| crystal | space group | case | theory | remark | result |
|---|---|---|---|---|---|
| Ru$_{2}$LaZnGe$_{2}$ | P4mm, #99 | - | HSE06 | - | calculated electronic band gap 0.00 eV |
| MgSbO2F | P21/m | +2% uniaxial strain along [001] | r2SCAN+rVV10 | - | d$_{max}$ from Mg to its first coordination shell 2.182 angstrom; average Poisson strain -0.784 % |
| ZnCa$_{4}$O$_{5}$ | I4, #79 | - | vdW-DF-cx | - | formation energy from the elements -2.92 eV per atom |
| CuLaS$_{2}$ | P3m1, #156 | strained +2.25% in shear between [0001] and [1$\bar{1}$00] | HISS | without LO-TO splitting | highest optical phonon frequency at Γ 318 cm-1 |
| GaYN$_{2}$ | P2/m, #10 | - | r²SCAN | - | orientationally averaged effective hole mass (harmonic average) 0.420 mₑ |
| LaPtPdIn | R3m | - | PBEsol | - | density of states within about 0.2 eV of the Fermi energy 0.506 states/eV per atom; average Fermi velocity 5.413 10⁵ m/s; Hill shear modulus 34.22 GPa; VRH Young's modulus 91.25 GPa; elastic stiffness c11 163.3 GPa; elastic stiffness c12 86.38 GPa |
| In$_{2}$ZnGeO$_{6}$ | R$\bar{3}$, #148 | - | SCAN+rVV10 | doubtful | orientationally averaged effective hole mass (harmonic average) 2.759 mₑ |
| PbSr$_{3}$S$_{4}$ | Pm$\bar{3}$m, #221 | - | LDA (VWN) | - | m$_{e}$* 0.18 mₑ |